DFT results

Compound; Case; Theory; Remark; Result
CHCHCHC adsorbed on Co(0001); -; rev-vdW-DF2; this method missed its lab check; E_form using CH4 gas and H2 gas as references 4.13 eV
a-Al2O3/a-InGaZnO4 stack; "Zn atom (bonded to 4 O at 1.91 to 2.21 Å; 3.9 Å from the defect's centre; 1.8 Å into the amorphous InGaZnO4 from the interface) at an O vacancy with added 2 H (charge +4; 1.8 Å into the amorphous InGaZnO4 from the interface) in a stack"; r2SCAN ΔSCF on HSE06 geometries; "atoms' shifts narrowly missed their lab check; one small model of the interface; includes a wider rearrangement of the stack; atoms move off their sites; the passivant doesn't stay bonded at the defect; the defect has rebonded away from its first site"; Zn 2p core-electron binding energy shift (ΔCEBE), zeroed at the interior average of the amorphous InGaZnO4 film without the defect 1.14 eV
cyclo[CH(SiCl)CHCHCHCH]* → cyclo[CH(Si)CHCHCHCH]* + Cl* on Si-terminated IrSi(011) (b < a < c); -; rev-vdW-DF2; "this method missed its lab check; the saddle is mainly another motion than the bond's breaking"; barrier height from the adsorbed reactant to the transition state 0.74 eV
rutile TiO2 with 1 Y for Ti and 1 V for Ti in 8 formula units; lowest arrangement found, stress-free, space group Cm; r2SCAN+rVV10; "not checked against measurements; functionals give different forms of the rutile cell"; "average bond length at the Ti sites 1.921 Å; d_min of Ti bonds 1.814 Å; effective coordination number (ECN) of titanium 5.2; largest titanium shift from the ideal position 0.36 Å; average bond length at the Y sites 2.211 Å; d_min of Y bonds 2.183 Å"
low quartz (SiO2); Ag interstitial (Ag_i), net spin 1 μB at charge 0 and 0 μB at charge -1, in a metastable form at charge 0; DFT-HSE06; "one charge is never the lowest (negative U); from an extrapolated curve; such barriers missed their lab check, and real ones can be far lower"; hole capture barrier E_b (classical, CCD, initial charge state q = -1) 2.37 eV
aqueous oxidation of the Si-Si bond of Si(OSiH3)2(SiH3)-SiH3 (a cluster model of silicon under its native oxide) by H2O2; 3 further explicit waters, etchant at 1 mol/L, multistep oxidation; ωB97M-V/C-PCM//B3LYP-D4; this method missed its lab check; "Δ‡G at 25 °C (greatest increase from the reactants or any preceding local minimum) 113.1 kJ/mol; log10 of the Eyring rate constant per bond (s⁻¹) at 25 °C and 1 M etchant -7.0"
gas-phase electron-impact dissociative ionization CF3CH2CH3 + e⁻ → CF3CH2⁺ (rearranged) + CH3 + 2e⁻; parent molecule: 1,1,1-trifluoropropane; CCSD(T)//ωB97X-D3(BJ); -; thermodynamic threshold energy at 0 K 13.00 eV
a-InGaZnO4 model prepared by cooling at 270 K/ps; "O atom (bonded to 3 In and 1 Zn; 3.91 Å from the defect) at an O vacancy holding two H (charge 0; as two H on metals; the missing O was bonded to 2 Ga and 1 Zn; nearest metals Zn at 1.8 Å, Ga at 2.0 Å, Ga at 2.2 Å, In at 3.6 Å and Zn at 3.7 Å)"; DFT-r2SCAN; "such values missed their lab check; a learned potential made the glass; includes a lasting rearrangement of the glass"; "C_Q(¹⁷O) -2.12 MHz; asymmetry parameter η of the electric field gradient tensor 0.75"
isolated Cu adatom on an (110)-oriented fcc Cu surface; ideal cut; DFT-r2SCAN; not checked against measurements; "hTST prefactor for jumps in the [-110] direction 3.6 THz; TS imaginary frequency, magnitude, [-110] direction 1.9 THz"
gaseous ZrCl(NMe2)2⁻; singlet, anion of: chlorobis(dimethylamido)zirconium; B2GP-PLYP-D3(BJ)//ωB97X-D3(BJ); -; E_el(S = 1) − E_el(S = 0) 0.44 eV
clean (001) surface of monoclinic WO3; ordered monolayer of the phosphonic acid C12H27O3P (R-PO(OH)2 → RPO3H* + H*, R = dodecyl, H* on a surface anion); optB88-vdW on rev-vdW-DF2 geometries; "this kind of calculation missed its lab check; at one density or more, protons moved, so the layer isn't quite the equation's product"; more stable of the coverages 1.84 and 3.69 by energy per molecule 3.69 molecules/nm²
the gas-phase dissociative ionization e⁻ + GeCl3(NH2) → GeCl2(NH2)⁺ + Cl + 2 e⁻; -; CCSD(T)//ωB97X-D3(BJ); not checked against measurements; thermodynamic threshold energy at 0 K 11.53 eV